{"compound": "gaseous SnH(NH2)2", "system": "name: diamidohydridotin", "method": "CCSD(T)//ωB97X-D3(BJ)", "remark": "not checked against measurements", "vertical IP [eV]": 7.41, "adiabatic ionization energy [eV]": 6.63, "vertical electron affinity [eV]": 1.19, "adiabatic electron affinity (AEA) [eV]": 1.92, "vertical detachment energy of the anion [eV]": 2.66}
{"compound": "gaseous SeO(OH)", "system": "name: hydroxooxoselenium", "method": "r²SCAN-D4//ωB97X-D3(BJ)", "remark": "not checked against measurements", "vertical IP [eV]": 9.16, "adiabatic ionization energy [eV]": 9.06, "vertical electron affinity [eV]": 0.87, "adiabatic electron affinity (AEA) [eV]": 1.28, "vertical detachment energy of the anion [eV]": 1.41}
{"compound": "gaseous CH2SH", "system": "name: sulfanylmethyl radical", "method": "PBE0-D3(BJ)//ωB97X-D3(BJ)", "remark": "not checked against measurements", "vertical IP [eV]": 7.77, "vertical detachment energy of the anion [eV]": 1.17}
{"compound": "gaseous V(SH)2", "system": "name: bis(sulfanyl)vanadium", "method": "ωB97M-V//ωB97X-D3(BJ)", "remark": "not checked against measurements; spin-contaminated", "vertical IP [eV]": 8.71}
{"compound": "gaseous Ir(thd)", "system": "name: (2,2,6,6-tetramethyl-3,5-heptanedionato)iridium", "method": "r²SCAN-D4//ωB97X-D3(BJ)", "remark": "not checked against measurements", "vertical IP [eV]": 6.68, "adiabatic ionization energy [eV]": 6.66, "vertical electron affinity [eV]": 0.61}
{"compound": "gaseous MoBr2(CO)2", "system": "name: dibromodicarbonylmolybdenum", "method": "r²SCAN-D4//ωB97X-D3(BJ)", "remark": "not checked against measurements", "vertical IP [eV]": 8.45, "adiabatic ionization energy [eV]": 8.34, "vertical electron affinity [eV]": 2.46, "adiabatic electron affinity (AEA) [eV]": 2.91, "vertical detachment energy of the anion [eV]": 3.15}
{"compound": "gaseous GaH2(OMe)", "system": "name: dihydrido(methoxo)gallium", "method": "ωB97M-V//ωB97X-D3(BJ)", "remark": "not checked against measurements", "vertical IP [eV]": 10.20, "adiabatic ionization energy [eV]": 9.35, "adiabatic electron affinity (AEA) [eV]": 0.22, "vertical detachment energy of the anion [eV]": 1.08}
{"compound": "gaseous Hf(EtCp)(NMe2)", "system": "name: (dimethylamido)(ethylcyclopentadienyl)hafnium", "method": "B2GP-PLYP-D3(BJ)//ωB97X-D3(BJ)", "remark": "not checked against measurements", "vertical IP [eV]": 5.81, "adiabatic ionization potential with rearrangement of the cation [eV]": 5.02}
{"compound": "gaseous AlH2(OH)", "system": "name: dihydrido(hydroxo)aluminium", "method": "B2GP-PLYP-D3(BJ)//ωB97X-D3(BJ)", "remark": "not checked against measurements", "vertical IP [eV]": 11.10, "adiabatic ionization energy [eV]": 10.31}
{"compound": "gaseous AlH2(iPr)", "system": "name: dihydrido(isopropyl)aluminium", "method": "PBE0-D3(BJ)//ωB97X-D3(BJ)", "vertical IP [eV]": 9.16, "adiabatic ionization energy [eV]": 8.22}
{"compound": "gaseous SiOCl(OH)", "system": "name: chloro(hydroxo)oxosilicon", "method": "B2GP-PLYP-D3(BJ)//ωB97X-D3(BJ)", "remark": "not checked against measurements", "vertical IP [eV]": 11.21, "adiabatic ionization energy [eV]": 10.58, "vertical electron affinity [eV]": 0.14, "adiabatic electron affinity (AEA) [eV]": 1.19, "vertical detachment energy of the anion [eV]": 2.56}
{"compound": "gaseous Sc(OMe)3", "system": "name: trimethoxoscandium", "method": "ωB97M-V//ωB97X-D3(BJ)", "remark": "not checked against measurements", "vertical IP [eV]": 9.48, "adiabatic ionization energy [eV]": 8.90, "adiabatic electron affinity (AEA) [eV]": 0.19, "vertical detachment energy of the anion [eV]": 0.40}
{"compound": "gaseous CHF2Cl", "system": "name: chlorodifluoromethane", "method": "PBE0-D3(BJ)//ωB97X-D3(BJ)", "vertical IP [eV]": 12.39, "adiabatic ionization energy [eV]": 11.84}
{"compound": "gaseous GeCl(NH2)2", "system": "name: diamidochlorogermanium", "method": "r²SCAN-D4//ωB97X-D3(BJ)", "remark": "not checked against measurements", "vertical IP [eV]": 8.29, "adiabatic ionization energy [eV]": 6.96, "vertical electron affinity [eV]": 1.34, "adiabatic electron affinity (AEA) [eV]": 2.30, "vertical detachment energy of the anion [eV]": 3.27}
{"compound": "gaseous Si(SH)4", "system": "name: tetrakis(sulfanyl)silane", "method": "CCSD(T)//ωB97X-D3(BJ)", "remark": "not checked against measurements", "vertical IP [eV]": 9.81, "adiabatic ionization energy [eV]": 9.16, "adiabatic electron affinity (AEA) [eV]": 0.28, "vertical detachment energy of the anion [eV]": 1.95}
{"compound": "gaseous PH2(NCO)", "system": "name: (isocyanato)phosphine", "method": "PBE0-D3(BJ)//ωB97X-D3(BJ)", "remark": "not checked against measurements", "vertical IP [eV]": 9.77, "adiabatic ionization energy [eV]": 9.18, "adiabatic electron affinity (AEA) with the anion as a loose complex of fragments [eV]": 0.27, "VDE of the anionic complex of weakly interacting fragments [eV]": 2.75}